Simulation summary

r²SCAN+SOC run on Al2Ti2Hf [P4/mbm], (100) surface, film 7.4 angstroms in thickness finished: average DOS within approximately ±0.2 eV of the Fermi level = 1.087 states/eV per atom
r²SCAN run on MgSn2HgSe4 [P2/m], neutral Mg-on-Sn antisite (site 1 of 2), 32-atom cell finished: average displacement of first-nearest-neighbor atoms away from the defect site = -0.127 Å, maximum displacement of a host atom from its unrelaxed position = 0.192 Å
HSE run on Mn5CuS8 [I-4m2], Ge at the Mn position (Ge_Mn) (4-fold site), substituted fraction x = 1/10 finished: average DOS within approximately ±0.4 eV of the Fermi level = 0.029 states/eV per atom, electron spin polarization in an energy window around E_F = -96.08 %, net μ_spin per cell = 11 Bohr magnetons, maximum site-projected spin moment = 4.135 Bohr magnetons
r²SCAN run on Sc4GeTe3 [Cmmm], I at the Te position (I_Te) (site 2 of 2), substituted fraction x = 1/12 finished: lattice parameter a = 8.291 Å, length of lattice vector b = 11.64 Å, c = 4.078 Å, average bond length at the dopant site (6 nearest neighbors) = 3.034 Å, change in cell volume per atom = 0.486 %
GGA-PBEsol run on VLuO4, (001) slab, film thickness ~8 Å, plane indexed on the ordered lattice, S replacing the outermost O atoms finished: IP = 6.59 eV
MACE-MPA-0 (machine-learned potential) run on Fe3ZrB2 [P6/mmm] finished: Voigt–Reuss–Hill shear modulus = 126.5 GPa, Hill Young's modulus E_H = 322.0 GPa, elastic constant C11 = 353.0 GPa, elastic constant C12 = 144.2 GPa, elastic constant C13 = 188.2 GPa, elastic constant C33 = 389.9 GPa
HSEsol run on Ba2SeTe [R-3m], Bi at the Te position (Bi_Te), substituted fraction x = 1/7 finished: net μ_spin per cell = 1 Bohr magnetons, maximum site-projected spin moment = 0.340 Bohr magnetons
HSE run on Pd2Pt13Al [Amm2], near configuration finished: average DOS within approximately ±0.4 eV of the Fermi level = 0.869 states/eV per atom
GGA-PBEsol run on In2S3 [R-3c], Cu at the In position (Cu_In), substituted fraction x = 1/12 finished: net μ_spin per cell = 2 Bohr magnetons, maximum site-projected spin moment = 0.502 Bohr magnetons
r²SCAN+rVV10 run on TaSe3 [P21/m], Sr substituting for Ta (site 1 of 2), 1 in 12 finished: substitution energy = 0.61 eV
r²SCAN+rVV10 run on Rb6AsBi [P-6m2] (remark: doubtful: it includes the strain energy of another functional's geometry) finished: formation enthalpy = -0.43 eV/atom
r²SCAN run on GaCu2Mn [Fm-3m], (110) surface, film 6.2 angstroms in thickness finished: E_vac − E_F = 4.65 eV